Q: What does DFT-PBEsol give for HfNF (#216)?
A: The electron effective mass is 1.08 m0.

Q: What does DFT-PBEsol give for BiIn2GaO6 (#146)?
A: The electron effective mass is 0.53 m0.

Task: estimate the DFT (LDA) result for ordered MoS1.5Se0.5 (#164).
Answer: electron effective mass 0.64 m0

Q: What does mBJ give for CdZn2S3 (#156)?
A: The electron effective mass is 0.28 m0.